Simulation summary

| crystal | space group | method | result |
|---|---|---|---|
| Cs$_{3}$SbO$_{4}$ | Pnma, No. 62 | r²SCAN+rVV10 | field gradient Vzz (Sb) -1.66 ×10²¹ V/m²; field gradient's asymmetry (Sb) 0.67; quadrupole coupling size (Sb) 21.8 MHz; highest NQR line (Sb) 6.10 MHz |
| Ac6PuO12 | R-3 | r2SCAN meta-GGA | nearest neighbours (Pu–O) 2.10 Å; nearest neighbours (Ac–O) 2.44 Å |
| Ca$_{4}$LaY$_{3}$Se$_{8}$ | R-3m, No. 166 | r²SCAN+rVV10 | electrons per atom (filled shells, La 5d) 2.3; electrons per atom (filled shells, La 4f) 0.2; band centre from the Fermi level (filled shells, La 4f) -3.03 eV; electrons per atom (filled shells, Y 4d) 2.1; electrons per atom (filled shells, Se 4p) 4.9; band centre from the Fermi level (filled shells, Se 4p) -4.71 eV |
| AgSb3S6 | P21/m | r2SCAN meta-GGA | density 4.64 g/cm³ |